Calculated properties

SiF₂Cl → SiFCl + F (gas phase)
functional: B2GP-PLYP-D3(BJ)//ωB97X-D3(BJ)
remark: not checked against measurements
bond strength (BDE, 0 K): 4.60 eV

wurtzite GaN, Hf-for-Ga substitution (Hf(Ga)), charge +1
functional: r²SCAN
remark: such values missed their lab check, which had only other elements
initial-state EB(defective) − EB(pristine) for Ga 2p, averaged over 9 atoms 3.2 Å from the defect center: 0.48 eV
initial-state EB(defective) − EB(pristine) for Ga 2p, averaged over 3 atoms 3.3 Å from the defect center: 0.49 eV

the reaction WO2Cl2(g) + 5/3 Si3H8(g) → WSi2(s) + SiCl2(g) + 2 SiO(g) + 20/3 H2(g)
functional: ωB97M(2) with measured sublimation enthalpies and rev-vdW-DF2's formation energy of the solid
remark: the same calculation in ωB97M-V missed its lab check
298 K reaction enthalpy: 1.30 eV

gaseous MoPhCl5, name: pentachloro(phenyl)molybdenum
functional: binary-encounter-Bethe (BEB) theory on Hartree-Fock orbitals with an ωB97M-V threshold
remark: not checked against measurements; Hartree-Fock's electronic state may differ from DFT's
total electron impact ionisation cross-section at 10 eV: 0.147 Å²
total electron impact ionisation cross-section at 12 eV: 0.882 Å²
total electron impact ionisation cross-section at 15 eV: 3.80 Å²
total electron impact ionisation cross-section at 20 eV: 10.7 Å²
total electron impact ionisation cross-section at 30 eV: 20.5 Å²
total electron impact ionisation cross-section at 50 eV: 28.9 Å²

H⁺ fragment ion production via e⁻ + GaHF₂ → GaF₂ + H⁺ + 2e⁻ in the gas phase
functional: ωB97M-V//ωB97X-D3(BJ)
remark: not checked against measurements
thermochemical threshold at 0 K: 16.83 eV

diamond cubic Si [Fd3̄m, No. 227], B interstitial (Bᵢ), net spin 1 μB at charge 0 and 0 μB at charge -1
functional: HISS
remark: one charge is never the lowest (negative U); such values missed their lab check
structural relaxation energy of the q = 0 state from the atomic positions of the q = -1 state: 0.29 eV
HR factor, q = 0, starting at the q = -1 geometry: 13
1D effective phonon energy ħΩ, charge 0, 0/-1 CCD: 23 meV
structural relaxation energy of the q = -1 state from the atomic positions of the q = 0 state: 0.27 eV
HR factor, q = -1, starting at the q = 0 geometry: 12
1D effective phonon energy ħΩ, charge -1, 0/-1 CCD: 22 meV

InGaZnO₄ in the amorphous phase, Ga atom (bonded to 4 O; 3.28 Å from the defect) at interstitial H (charge -1; as a hydroxyl; nearest metals Zn at 2.3 Å, Zn at 2.5 Å, Zn at 2.6 Å, In at 2.7 Å and Ga at 3.3 Å)
functional: r²SCAN
remark: not checked against measurements; a learned potential made the glass; it may ionize in a larger cell; metals trap two of the electrons, and in HSE06 such forms are almost never as stable as charge +1; without the cell's charged background, about 0.2 eV higher per unit of positive charge; with the core hole its sign may differ
Ga 1s BE shift (initial state only) vs. mean Ga BE of the defect-free film: -0.22 eV
Ga 1s binding energy shift without final-state effects, relative to the same atom in the absence of the defect: -0.19 eV

In₂O₃ in the amorphous phase, O atom (bonded to 3 In; 3.04 Å from the defect) at an O vacancy holding one H (charge +1; as H on metal; the missing O was bonded to 3 In; nearest metals In at 1.9 Å, In at 2.3 Å, In at 2.4 Å, In at 3.4 Å and In at 4.0 Å)
functional: r²SCAN
remark: not checked against measurements; a learned potential made the glass; without the cell's charged background, about 0.2 eV higher per unit of positive charge; with the core hole its sign may differ
O 1s BE shift (initial state only) vs. mean O BE of the defect-free film: -0.07 eV
O 1s binding energy shift without final-state effects, relative to the same atom in the absence of the defect: 0.03 eV

the reaction Ru(acac)3* → Ru(CH3C(O)CHC(CH2)O)(acac)2* + H* on Ru(0001) precovered with 12.6 Si per nm², 1.59 nm² cell, acac: acetylacetonate
functional: rev-vdW-DF2
remark: this method missed its lab check on clean surfaces' barriers; the layer has a lower arrangement that the search missed; the barrier may be far too high, as the path may not begin at the reactant's lowest pose; the surface itself rearranges; the layer rearranges into a lower form than its reference; the search may have missed a lower arrangement of the layer; only an estimate, as no saddle converged
saddle-point energy with respect to the gaseous reactant: -0.57 eV

RhAl [Pm3̄m, No. 221], N interstitial (Nᵢ), most stable site, N next to 2 Rh and 4 Al
functional: r²SCAN
QTAIM atomic charge q(N): -2.09 e
N Bader volume: 11.0 Å³

wurtzite AlN, C-for-N substitution (C(N)), charge -1
functional: r²SCAN
remark: such values missed their lab check
initial-state EB(defective) − EB(pristine) for N 1s, averaged over 10 atoms 3.1 Å from the defect center: -0.59 eV

bilayer of a-Al₂O₃ on top of a-InGa₃Zn₂O₈, In atom (bonded to 5 O at 2.04 to 2.30 Å; 2.8 Å from the defect's centre; 2.4 Å into the amorphous InGa3Zn2O8 from the interface) at an O vacancy with added 2 H (charge +2; 0.9 Å into the amorphous InGa3Zn2O8 from the interface) in a stack
functional: r2SCAN ΔSCF on HSE06 geometries
remark: atoms' shifts narrowly missed their lab check; one small model of the interface; includes a wider rearrangement of the stack
In 3d core-level shift (CLS) referenced to the same atom in the defect-free cell: 0.38 eV